Formula & Symmetry & Functional & Volume [Å³/atom] \\
\hline
Li2ZnCdAs2 & P-4m2 & PBEsol & 19 \\